DFT results

| compound | system | theory | remark | Ead (negative values indicate attraction to the surface) [eV] |
|---|---|---|---|---|
| S* on a-SiO₂, OH density 4.1 nm⁻² | adsorbate density 0.69 nm^-2 | r2SCAN+rVV10 | this method missed its lab check; one small patch, and a learned potential made the glass; the surface is metastable, as it has a lower form; a bond of the surface opens | -1.59 |